Calculated properties

K2MgH3F (Immm); r2SCAN; electron effective mass m* 0.54 mₑ